Formula; Space group; Method; Energy of mixing from Fe2Pd7 and Ni2Pd7 in the Fmmm structure [meV/atom]; Poisson's ratio (Hill average); Longitudinal speed of sound in a polycrystal [km/s]; Transverse speed of sound in a polycrystal [km/s]; Elastic Debye temperature [K]
FeNiPd₇; Fmm2; PBEsol; -23.74; 0.336; 5.144; 2.555; 355.4